{"formula": "orthorhombic CoPtFe5Mn", "sg": "Amm2", "case": "under 2.5 GPa", "xc": "DFT (PBEsol)", "maximum distance from Mn to its first-shell neighbors [angstrom]": 3.006, "ΔV/V0 [%]": -1.260}
{"formula": "FeMnNi3", "sg": "Cmcm", "xc": "DFT (r2SCAN)", "maximum distance from Mn to its first-shell neighbors [angstrom]": 2.704}
{"formula": "orthorhombic MnBa2Se4", "sg": "Fmmm", "case": "-3% uniaxial deformation along [100]", "xc": "DFT (r2SCAN)", "remark": "not the ground state", "maximum distance from Mn to its first-shell neighbors [angstrom]": 2.599, "mean transverse strain ε_trans [%]": 0.782}
{"formula": "orthorhombic Ni4Co2FeMn", "sg": "Pmm2", "case": "under biaxial strain of -1.5% in the (001) plane", "xc": "DFT (r2SCAN)", "maximum distance from Mn to its first-shell neighbors [angstrom]": 2.576, "lattice strain perpendicular to the (001) planes [%]": 2.710}
{"formula": "MnFe3Al2", "sg": "Cmmm", "case": "at 6 GPa", "xc": "DFT (PBEsol)", "maximum distance from Mn to its first-shell neighbors [angstrom]": 2.422, "ΔV/V0 [%]": -2.679}
{"formula": "monoclinic NiPdMn", "sg": "C2/m", "case": "under 7.5 GPa", "xc": "DFT (r2SCAN)", "maximum distance from Mn to its first-shell neighbors [angstrom]": 2.779, "ΔV/V0 [%]": -4.252}
{"formula": "orthorhombic CoFe14Mn", "sg": "Cmmm", "xc": "DFT (PBEsol)", "maximum distance from Mn to its first-shell neighbors [angstrom]": 2.415}
{"formula": "Mn2Pd3Ni", "sg": "C2/m", "case": "-2.4% uniaxial strain along [010]", "xc": "DFT (r2SCAN)", "maximum distance from Mn to its first-shell neighbors [angstrom]": 2.967}
{"formula": "monoclinic Ni2Mn", "sg": "C2/m", "case": "+1.5% uniaxial deformation along [010]", "xc": "DFT (r2SCAN)", "maximum distance from Mn to its first-shell neighbors [angstrom]": 2.567}
{"formula": "Mn2NiPdAl4", "sg": "Pmmm", "case": "+1.5% biaxial strain in the (001) plane", "xc": "DFT (PBEsol)", "maximum distance from Mn to its first-shell neighbors [angstrom]": 3.251, "lattice strain perpendicular to the (001) planes [%]": -1.238}
{"formula": "orthorhombic MnTe2", "sg": "Cmce", "case": "under biaxial strain of -0.8% in the (001) plane", "xc": "rev-vdW-DF2", "maximum distance from Mn to its first-shell neighbors [angstrom]": 2.660, "lattice strain perpendicular to the (001) planes [%]": 1.006}
{"formula": "orthorhombic IrMn3Ti2Hf2", "sg": "Pmmm", "case": "under biaxial strain of -0.8% in the (100) plane", "xc": "DFT (PBEsol)", "maximum distance from Mn to its first-shell neighbors [angstrom]": 2.655, "lattice strain perpendicular to the (100) planes [%]": 0.651}